DFT results

PET-OMat-S (machine-learned potential) gives orthorhombic MnFeNi2 in Pmmm, #47 (remark: without LO-TO splitting) a top optical phonon of 274 cm⁻¹.

PBE gives orthorhombic SrCaTiSnO6 in Pmmm, #47 (remark: doubtful: the cell and its end members may not have kept one structure) an energy of mixing from Sr2TiSnO6 and Ca2TiSnO6 in the P4/mmm structure of 1.126 meV/atom.

r²SCAN+rVV10 gives the (11-20) surface of hexagonal NiFe in P-6m2, #187 (7.4-Å-thick slab) a work function of 4.23 eV.

HSE06 gives rhombohedral Lu4ScGaAl2O12 in R3, #146 a theoretical band gap of 5.66 eV.

r²SCAN predicts that the (0 0 1) surface of monoclinic Ru2GaBi in P2_1, #4 (15.2-Å-thick slab) has a work function of 4.29 eV.

MACE-MPA-0+D3(BJ) (machine-learned potential) gives SnGeSe4 in C2/m an energy of formation of -0.30 eV per atom.

LDA predicts that the (11-20) surface of rhombohedral InAlNSb in R3m, #160 (7.7-Å-thick slab) has an electron affinity of 4.67 eV.

rSCAN gives the (1 0 0) surface of orthorhombic GaAl4As5 in Imm2, #44 (8.0-Å-thick slab) an electron affinity of 4.19 eV.